| compound | space group | case | method | remark | result | experiment |
|---|---|---|---|---|---|---|
| B2 GaRh | - | (110)-oriented surface, 8.5 Å thick film | WC | doubtful: it includes the strain energy of another functional's geometry | surface formation energy 1.5 J/m^2 | - |
| Sn2La2O7 | Fd-3m | Ba_La center, 1 of 8 replaced | DFT (PBEsol) | doubtful: the moment doesn't fit the electron count, so bands are partly filled on this k-mesh | net μ_spin per cell 0.661 Bohr magnetons; largest atomic spin magnetic moment 0.054 Bohr magnetons | - |
| Ga3AlP4 | C2221 | In substituting for Al, 1 in 8 | PET-OMAD-S (machine-learned potential) | - | energy of substitution 0.9 eV | - |
| Fe2YGe2 | I4/mmm | (100)-oriented surface, 7.9 Å thick film | DFT (r2SCAN) | doubtful | E_vac − EF 4.2 eV | - |
| TiFeAs | P-62m | - | PBEsol+DMFT | - | max. long-lived d moment (PM state) 0.514 Bohr magnetons; largest instantaneous d-shell magnetic moment 1.792 Bohr magnetons; quasiparticle mass enhancement 1/Z 1.525 | - |
| In3CuCo | P3m1 | Sn_In center (next to 3 Co and 3 Cu), 1 of 18 replaced | DFT (r2SCAN) | - | energy of substitution 0.1 eV | - |
| SnTi2ZrSe8 | C2/m | - | MGGAC | - | computed band gap 0.0 eV | - |
| WNb4Se10 | Cm | neutral V_Se center (site 3 of 10), supercell size: 45 atoms | rVV10 | doubtful: it relaxed to a cell whose proportions differ from the given one's by over 8% | average DOS within approximately ±0.4 eV of the Fermi level 0.673 states/eV per atom | - |
| Hf3S2SeTe3 | P31m | freestanding sheet, 3-layer | optB88-vdW | - | cleavage energy 0.4 J/m^2 | - |
| Ag3Pt | C2/m | (010)-oriented surface, 8.5 Å thick film | DFT (PBEsol) | - | surface formation energy 1.4 J/m^2 | - |
| Mg4SnSe2STe2 | Pm | - | DFT (r2SCAN) | - | lowest photon energy hν with α ≥ 10 μm⁻¹ 2.248 eV; reflectance R at λ = 589 nm 34.21 %; index of refraction n for 589 nm light 3.807; extinction coefficient k at 589 nm 0.197; index of refraction n for 193 nm light 1.974; extinction coefficient k at 193 nm 2.200 | - |
| CuGaSeTe | I212121 | - | DFT (r2SCAN) | - | volume 25 Å³ per atom | - |
| YLa2Sb2 | P4/mbm | Ga_Sb center, 1 of 16 replaced | DFT (r2SCAN) | - | cell length a 8.441 angstrom; lattice parameter c 4.452 angstrom; average distance from the dopant site to its 9 nearest neighbors 3.279 angstrom; per-atom volume change ΔV/V0 -0.536 % | - |
| FeNb2B2 | P4/mbm | - | DFT (PBEsol) | - | average DOS within approximately ±0.4 eV of the Fermi level 0.527 states/eV per atom; spin polarization near the Fermi level 37.48 %; largest atomic spin magnetic moment 1.611 Bohr magnetons; orbital part of the moment on the most strongly magnetic element 0.043 Bohr magnetons | - |
| AlNi3Ca2Si4 | P-4m2 | neutral V_Ni center (5-fold site), supercell size: 30 atoms | DFT (PBEsol) | - | average DOS within approximately ±0.4 eV of the Fermi level 0.409 states/eV per atom | - |
| B1 PbS | - | - | WC | - | computed widest band gap in the vicinity of the Fermi level 0.265 eV; computed gap between the highest occupied and lowest unoccupied levels 0.265 eV | band gap = 0.42 eV (300 K) |